compound	symmetry	case	method	result
CdCl₂	R3̄m, No. 166	[112̄0] axis strained uniaxially by +0.8%	PBE+D4	lowest optical phonon at the zone centre (negative if imaginary) 125.3 cm⁻¹
YGaN2	P3m1	-	HSE06@PBE	computed smallest direct gap 2.240 eV
cubic perovskite CsHgF3	Pm-3m	at 10 GPa	WC	computed band gap 0.95 eV
NaNCO	R3m, No. 160	pressurized to 2.5 GPa	DFT-PBEsol	mean electron mass 0.63 electron masses